First-principles data

Q: What does HSE give for the Sr–Cu complex (Sr_Hf–Cuᵢ) in monoclinic HfO₂ (charge +2, spin 1/2, about C1 symmetry, nucleus: Hf with 7 O at 2.02 to 2.29 Å, 3.93 Å from the atom with the most spin) (remark: the isotropic part lacks core polarization)?
A: The ¹⁷⁷Hf HFC principal value A_ii (lowest in magnitude) is 3.71 MHz, the intermediate-magnitude principal value of the ¹⁷⁷Hf hyperfine tensor is 3.76 MHz and the hafnium-177 hyperfine interaction tensor eigenvalue farthest from zero is 12.9 MHz.